crystal  case  functional  remark  result
an isolated pair of neutral Li and Ag atoms  lowest electronic state found, relative to the separate atoms  scalar-relativistic ωB97M-V  not checked against measurements  interaction energy (0.35 Å apart) 832.7 eV; interaction energy (0.4 Å apart) 584.0 eV; interaction energy (0.45 Å apart) 420.1 eV; interaction energy (0.5 Å apart) 309.9 eV; interaction energy (0.6 Å apart) 179.9 eV; interaction energy (0.7 Å apart) 110.4 eV
pair of neutral O and Na atoms in vacuum  lowest-lying state found, measured from the free-atom dissociation limit  scalar-relativistic ωB97M-V  not checked against measurements  interaction energy (0.07 Å apart) 11405.8 eV; interaction energy (0.1 Å apart) 6770.4 eV; interaction energy (0.125 Å apart) 4748.4 eV; interaction energy (0.15 Å apart) 3498.7 eV; interaction energy (0.2 Å apart) 2115.5 eV; interaction energy (0.25 Å apart) 1388.6 eV